- trigonal ScMgCsI6 in P312, no. 149: r²SCAN + SOC hole-band spin splitting 0.00 meV, conduction-band spin splitting 0.00 meV
- monoclinic Cs3HSe2O8 in C2/c, no. 15: r²SCAN + SOC hole-band spin splitting 0.00 meV, spin-splitting coefficient αVB 0.00 eV Å, conduction-band spin splitting 0.00 meV, spin-splitting parameter α of the conduction band 0.00 eV Å
- orthorhombic Cu2TlKBr4 in I222, no. 23: r²SCAN + SOC hole-band spin splitting 0.00 meV, spin-splitting coefficient αVB 0.05 eV Å, conduction-band spin splitting 240 meV, spin-splitting parameter α of the conduction band 1.3 eV Å
- monoclinic LaBr2Cl in P2_1/m, no. 11: r²SCAN + SOC hole-band spin splitting 0.00 meV, spin-splitting coefficient αVB 0.00 eV Å, conduction-band spin splitting 0.00 meV, spin-splitting parameter α of the conduction band 0.00 eV Å
- C13H10N2O in P21: r²SCAN + SOC hole-band spin splitting 0.00 meV, conduction-band spin splitting 0.00 meV
- tetragonal HfZnN2 in I-42d, no. 122: r²SCAN + SOC hole-band spin splitting 100 meV, conduction-band spin splitting 10 meV, spin-splitting parameter α of the conduction band 0.22 eV Å
- KGaW2O8 in P-3m1: r²SCAN + SOC hole-band spin splitting 0.00 meV, spin-splitting coefficient αVB 0.00 eV Å, conduction-band spin splitting 0.00 meV, spin-splitting parameter α of the conduction band 0.00 eV Å
- orthorhombic La2LiFrO4 in Cmcm, no. 63: r²SCAN + SOC hole-band spin splitting 0.00 meV, spin-splitting coefficient αVB 0.00 eV Å, conduction-band spin splitting 0.00 meV, spin-splitting parameter α of the conduction band 0.00 eV Å
- rhombohedral NbBa3NaO6 in R-3c, no. 167: r²SCAN + SOC hole-band spin splitting 0.00 meV, spin-splitting coefficient αVB 0.00 eV Å, conduction-band spin splitting 0.00 meV, spin-splitting parameter α of the conduction band 0.00 eV Å
- triclinic C14H18ClN3O4 in P-1, no. 2: r²SCAN + SOC hole-band spin splitting 0.00 meV, spin-splitting coefficient αVB 0.00 eV Å, conduction-band spin splitting 0.00 meV, spin-splitting parameter α of the conduction band 0.00 eV Å
- monoclinic C11H11NO4 in P2_1, no. 4: r²SCAN + SOC hole-band spin splitting 0.00 meV, conduction-band spin splitting 0.00 meV
- trigonal ScMgKCl6 in P-31c, no. 163: r²SCAN + SOC hole-band spin splitting 0.00 meV, spin-splitting coefficient αVB 0.00 eV Å, conduction-band spin splitting 0.00 meV, spin-splitting parameter α of the conduction band 0.00 eV Å
- orthorhombic SrTeSe2 in Pmn2_1, no. 31: r²SCAN + SOC hole-band spin splitting 52 meV, conduction-band spin splitting 120 meV, spin-splitting parameter α of the conduction band 1.3 eV Å
- C16H10I2O2 in C2/c: r²SCAN + SOC hole-band spin splitting 0.00 meV, spin-splitting coefficient αVB 0.00 eV Å, conduction-band spin splitting 0.00 meV, spin-splitting parameter α of the conduction band 0.00 eV Å
- monoclinic BiYO4 in C2/c, no. 15: r²SCAN + SOC hole-band spin splitting 0.00 meV, spin-splitting coefficient αVB 0.00 eV Å, conduction-band spin splitting 0.00 meV, spin-splitting parameter α of the conduction band 0.00 eV Å
- monoclinic TcSO6F in P2_1/c, no. 14: r²SCAN + SOC hole-band spin splitting 0.00 meV, spin-splitting coefficient αVB 0.00 eV Å, conduction-band spin splitting 0.00 meV, spin-splitting parameter α of the conduction band 0.00 eV Å